{"compound": "Ni thermal ALD on Ni(111) with Ni(acac)2 as precursor, O2 as first co-reactant and NH3 as second co-reactant", "system": "doses: 10 Pa for 2 s then 100 Pa for 10 s then 100 Pa for 10 s, with 5 s purges, acac: acetylacetonate", "method": "a mean-field microkinetic model on r²SCAN+rVV10//rev-vdW-DF2 (worse than guessing on published processes)", "remark": "this model missed its lab check; the model has no sink for the precursor's carbon, so any that stays limits growth; saturation is unsure, as dense layers rebuild the surface; self-limited growth", "net growth per cycle of nickel at a deposition temperature of 200 °C [atoms/nm²]": 1.5, "net growth per cycle of nickel at a deposition temperature of 300 °C [atoms/nm²]": 1.6, "net growth per cycle of nickel at a deposition temperature of 400 °C [atoms/nm²]": 1.7}
{"compound": "reaction Mo((CH3)3CN)2(N(CH3)2)2* → Mo((CH3)3CN)2(CH3NCH2)(N(CH3)2)* + H* on Mo(321) precovered with 3.0 N(CH3)2 per nm²", "system": "slab area 1.67 × 10⁻¹⁴ cm² per cell", "method": "harmonic transition-state theory on RPBE//rev-vdW-DF2", "remark": "any barrier to entering the layer is left out; may be too fast, as any rise to the separated fragments isn't counted; further bonds break past the saddle", "log10 of the reactive uptake coefficient at 300 °C, excluding site blocking by the layer": -77.5}
{"compound": "hydroxylated monoclinic HfO2 (001) facet with 7.6 μ-OH groups per nm²", "system": "C atom (in C7H12HfNO; bonded to H, 2 C and Hf; one of 5 alike) of the adsorbed product of the step O-Hf(C5H5)(NMe2)2* + H2O → O-Hf(C5H5)(NMe2)(OH)* + HNMe2 (earlier: HfCp(NMe2)3 binds at O-H and loses NMe2 as HNMe2), adsorbed at an areal density of 0.95/nm²", "method": "PBEsol ΔSCF on r²SCAN+rVV10 geometries", "remark": "its lab check passed, but had no case like this; the product may have lower forms", "C 1s binding energy (referenced to the vacuum level of the adsorbate-free surface, calibrated to one measured line) [eV]": 289.95}
{"compound": "MgZnSe2", "space_group": "P-4m2", "system": "Rh on Zn's site, an ordered alloy", "method": "DD-RSH-CAM", "lowest value of q among the stable charge states [e]": -1}
{"compound": "HF2⁻-mediated Ge–Si bond scission in the SiGe model cluster GeH2(SiH3)-SiH3 in water", "system": "direct reaction in 1 M etchant without forming an adduct, 2 extra explicit solvent waters", "method": "ωB97M-V/SMD//B3LYP-D4", "remark": "this method missed its lab check; ωB97M-V's barriers for Ge and SiGe are far above those from measured etch rates", "largest free energy barrier at 25 °C measured from the reactants or any preceding minimum [kJ mol⁻¹]": 155.5, "base-10 logarithm of the per-bond Eyring rate in s⁻¹ at 25 °C and an etchant concentration of 1 mol L⁻¹": -14.4, "base-10 logarithm of the second-order rate constant per bond in L/(mol·s) from the Eyring equation at 25 °C and infinite dilution": -14.4}
{"compound": "4H-SiC", "system": "complex of antisite silicon on the carbon sublattice and antisite silicon on the carbon sublattice, 4H polytype, charge 0, Cs symmetry, local vibrational mode: the 3rd highest of 5, in a phonon gap", "method": "r2SCAN meta-GGA", "remark": "its lab check passed, but had no case like this", "change in harmonic wavenumber when the defect's silicon-28 atom is replaced by silicon-30 [cm^-1]": -10.7}
{"compound": "polar Pca2₁ HfO2 with cation-site fractions of 6.25% Al and 6.25% Nb", "system": "film orientation (001), biaxial strain -2%, one Hf28Al2Nb2O64 SQS, switching path: uniform, via Pbcm, oxygen through the cation planes", "method": "r²SCAN+rVV10", "volume per cation at the transition state [Å3]": 31.51, "theoretical bandgap (at the transition state) [eV]": 3.53}
{"compound": "Fe", "space_group": "Im-3m", "system": "in tension along [110], other stresses relaxed", "method": "DFT (PBEsol)", "lateral strain ε_lat parallel to [001] at 1% axial extension [%]": -0.5, "lateral strain ε_lat parallel to [001] at 2.5% axial extension [%]": -1.1, "lateral strain ε_lat parallel to [001] at 5% axial extension [%]": -1.9, "lateral strain ε_lat parallel to [001] at 7.5% axial extension [%]": -2.6, "lateral strain ε_lat parallel to [001] at 10% axial extension [%]": -3.4, "lateral strain ε_lat parallel to [001] at 12.5% axial extension [%]": -4.1}
{"compound": "NiCl2(10-14)", "system": "reaction Ni* + Cl* + Hacnac(g) → Ni(acnac)* + HCl(g) (acnac = 4-iminopent-2-en-2-olate) at a top Ni atom (originally bonded to 5 Cl), 1.44 nm² cell", "method": "r²SCAN+rVV10", "remark": "not checked against measurements", "reaction energy for uptake of the ligand [eV]": 0.00}
{"compound": "protonolysis reaction IrF6(g) + CH3CH2OH(g) → Ir(CH3CH2O)F5(g) + HF(g)", "method": "ωB97X-D3(BJ)", "d(Ir-F) for the reacting bond of reactant 1 [Å]": 1.83, "Ir–F Mayer bond order in the first reactant (reacting bond)": 0.96, "Hirshfeld charge q_Ir in reactant 1 [e]": 0.87, "second reactant's reacting H–O bond length [Å]": 0.96, "H–O Mayer bond order in the second reactant (reacting bond)": 0.98}
{"compound": "luzonite AlGa3As4", "system": "hafnium incorporated on the gallium sublattice, atomically ordered alloy", "method": "HSE06 hybrid DFT", "remark": "spin-orbit coupling matters here, and is left out; less sure for a partly filled d or f shell; this method missed its lab check", "trap level E_t − E_v (+/0) [eV]": 1.35, "trap depth E_c − E_t (+/0) [eV]": 0.32}
{"compound": "Ta2Si", "space_group": "I4/mcm", "system": "free-standing 0.64 nm diameter [001] nanowire, 10 atoms per repeat, as Ta6Si4", "method": "r2SCAN meta-GGA", "remark": "magnetic here, unlike the bulk, perhaps spuriously; functionals differ widely on its moments", "N(E_F) (with broadening, E_F within the gap) [states/(eV atom)]": 0.0024}
{"compound": "wurtzite GaN", "space_group": "P63mc", "system": "In on Ga's site next to Mg on Ga's site, charge 0, spin 1/2, about C1 symmetry, nucleus: Ga with 4 N at 1.91 to 1.96 Å, 1.91 Å from the atom with the most spin, the highest in isotropic coupling's size of 3 such", "method": "PBEsol on HSE06 geometries", "remark": "may not be the lowest state of this charge; the cell is far too small for this state; not a gapped ground state in this method; sensitive to the k-mesh; the isotropic part lacks core polarization", "⁶⁹Ga isotropic hyperfine coupling [MHz]": -19.6, "⁶⁹Ga anisotropic hyperfine parameter b (A∥ = a + 2b) [MHz]": 0.95}
{"compound": "bare Cu(111)", "system": "F atom (in F5Mo; bonded to Mo) of the adsorbed product of the step MoF6 → MoF5* + F*, coverage 1.14 per nm²", "method": "r²SCAN ΔSCF on r²SCAN+rVV10 geometries", "remark": "its lab check passed, but had no case like this; may be in another magnetic state; the product may have lower forms", "F 1s core-level binding energy relative to E_F (calibrated against one experimental peak) [eV]": 682.86}
{"compound": "one Se atom on suspended h-BN monolayer with a four-atom hole around a removed N and its three neighbours, 6 rim dangling bonds each capped by one H", "method": "r²SCAN+rVV10", "remark": "r2SCAN+rVV10 missed the one such barrier measured", "transition-state energy E_TS for penetration (isolated-atom reference) [eV]": 0.90, "penetration TS energy referenced to an adatom on the defect-free sheet [eV]": 1.35}
{"compound": "Si0.5Ge0.5(100) with every dimer's Si capped by OH and its Ge by H, the OH groups on alternate sides of the row", "system": "band of the antisymmetric C-H stretch of CH3 bonded to N (the higher in wavenumber of 2 such; 3 modes per cell) at the reacting site after the step O-H* + Hf(NMe2)4 → O-Hf(NMe2)3* + HNMe2, computational cell 1.2 nm² in area", "method": "r²SCAN+rVV10", "remark": "one random arrangement of the alloy; the product may have lower forms", "mean harmonic wavenumber weighted by IR intensity [cm^-1]": 3075, "Morse-estimated fundamental ν_01 [cm^-1]": 2943, "harmonic wavenumber after deuteration (H → D) [cm^-1]": 2275}